Simulation summary

| formula | symmetry | system | experimental value | theory | result |
|---|---|---|---|---|---|
| HfPd8 | I4/mmm | - | - | DFT-r2SCAN | D_calc 12.40 g/cm3; energy relative to the most stable decomposition products -17 meV per atom; cohesive energy per atom 4.80 eV atom⁻¹; density of states at the Fermi level 0.82 per eV per atom |
| Na32Mn7TaO32 | P1 | - | - | r2SCAN+U | D_calc 3.10 g/cm3; energy relative to the most stable decomposition products 37 meV per atom |
| K2PbBe2F8 | R-3m | - | density 4.29 g/cm³ (palmierite type, X-ray diffraction) | DFT-r2SCAN | D_calc 4.38 g/cm3; energy relative to the most stable decomposition products -11 meV per atom; cohesive energy per atom 4.67 eV atom⁻¹ |
| Sr4Ga6O12Se | I-43m | - | - | DFT-r2SCAN | D_calc 3.98 g/cm3; energy relative to the most stable decomposition products 42 meV per atom; cohesive energy per atom 5.06 eV atom⁻¹ |
| Gd8MnAl7O24 | P-1 | - | - | DFT-HSE06 | D_calc 7.45 g/cm3; energy relative to the most stable decomposition products 13 meV per atom |
| Co11AuGa24 | I4/mmm | - | - | DFT-r2SCAN | D_calc 7.74 g/cm3; energy relative to the most stable decomposition products 45 meV per atom; cohesive energy per atom 3.59 eV atom⁻¹; density of states at the Fermi level 0.45 per eV per atom |
| V54C | P4/mmm | without spin polarization | - | DFT-r2SCAN | D_calc 6.34 g/cm3; cohesive energy per atom 4.74 eV atom⁻¹; density of states at the Fermi level 1.535 per eV per atom |
| CrTa2S6 | P-31m | - | - | r2SCAN+rVV10 | D_calc 5.76 g/cm3; energy relative to the most stable decomposition products 13 meV per atom; cohesive energy per atom 5.43 eV atom⁻¹; density of states at the Fermi level 0.25 per eV per atom |